First-principles data

With PBE+D3(BJ), we obtain for KLaO6Sn2 (P4/mmm, No. 123) (uniaxial strain ∥ [001]: +2%, transverse dimensions constant) (remark: doubtful) an orientationally averaged effective hole mass (harmonic average) of 1.797 m0.

Calculations on silicon carbide (P6_3/mmc, No. 194) with LDA yield an orientationally averaged effective hole mass (harmonic average) of 0.584 m0. In the lab, SiC (6H, P63mc) shows a hole mass of 1 m_e.

Calculations on AlGa3N4 (P3m1) (-1.5% uniaxial strain along [11-20]) with GGA-PBEsol yield an orientationally averaged effective hole mass (harmonic average) of 0.519 m0, an energy difference ΔE with respect to the unstrained lattice of 2.360 meV/atom and an applied uniaxial stress (σ > 0 for tension) of -4.550 GPa.

Calculations on a sheet of SnCdSe2 (on the lattice of SnHgSe2) with GGA-PBEsol yield an orientationally averaged effective hole mass (harmonic average) of 0.672 m0.

Calculations on zinc sulphide (P3m1, No. 156) (+2.4% biaxial strain parallel to (0001), zero out-of-plane strain) with GGA-PBE yield an orientationally averaged effective hole mass (harmonic average) of 0.391 m0, an energy difference ΔE with respect to the unstrained lattice of 10.88 meV/atom and a direction-averaged in-plane stress σ_ip (positive for tension) of 3.643 GPa. Experimentally, unstrained ZnS (phase not stated) has a hole mass of 0.59 m_e.

Calculations on gamma-triphosphorus pentanitride (-2.4% (001) biaxial strain) with PBEsol+D3(BJ) (remark: doubtful) yield an orientationally averaged effective hole mass (harmonic average) of 1.056 m0.

Calculations on In2Se4Sr (Cccm, No. 66) with GGA-PBEsol yield an orientationally averaged effective hole mass (harmonic average) of 0.624 m0.

With LDA, we obtain for CdHgTe3Zn (Imm2, No. 44) (remark: doubtful: the gap is so narrow that the bands may be inverted) an orientationally averaged effective hole mass (harmonic average) of 0.057 m0.